Computed values

RPBE//rev-vdW-DF2 predicts that NiCl<sub>2</sub>/NiSi(111) with mixed Ni/Si termination (remark: the same calculation in rev-vdW-DF2 missed its lab check on binding energies) has a free energy of adsorption with harmonic vibrational contributions at 200 °C and 10 Pa of -1.64 eV, a free energy of adsorption with harmonic vibrational contributions at 300 °C and 10 Pa of -1.37 eV and a free energy of adsorption with harmonic vibrational contributions at 400 °C and 10 Pa of -1.11 eV.
RPBE//rev-vdW-DF2 predicts that SiO on Ru(0001) (remark: the same calculation in rev-vdW-DF2 missed its lab check on binding energies) has a free energy of adsorption with harmonic vibrational contributions at 200 °C and 10 Pa of -0.92 eV, a free energy of adsorption with harmonic vibrational contributions at 300 °C and 10 Pa of -0.68 eV and a free energy of adsorption with harmonic vibrational contributions at 400 °C and 10 Pa of -0.44 eV.